{"formula": "H2O adsorbed on Ru(10-15) precovered with 1.8 acac per nm²", "case": "1.69 nm² cell, acac: acetylacetonate", "xc": "optB88-vdW//rev-vdW-DF2", "remark": "the same calculation in rev-vdW-DF2 missed its lab check on clean surfaces; the clean surface's cell may differ in width", "change in adsorption energy relative to the clean surface (positive = weaker binding) [eV]": -0.38}
{"formula": "H* on Mo(110) with 2.9 pre-adsorbed (CH3)3CN* per nm²", "case": "in-plane cell area 1.75 nm²", "xc": "r2SCAN+rVV10//rev-vdW-DF2", "remark": "the same calculation in rev-vdW-DF2 missed its lab check on clean surfaces; the clean surface's cell may differ in width", "change in adsorption energy relative to the clean surface (positive = weaker binding) [eV]": -0.07}